WInO4 (space group Cmmm, orthorhombic) by DFT (r2SCAN) → formation energy -1.99 eV per atom
SrHfSb (space group I4/mmm, tetragonal) by hybrid DFT (HSE06) → formation energy -0.67 eV per atom
ZrAgInSn (space group Pmmm, orthorhombic) by DFT (PBEsol) → formation energy -0.33 eV per atom
Ga2SnS (space group I-42d, tetragonal) by DFT (PBEsol) → formation energy -0.23 eV per atom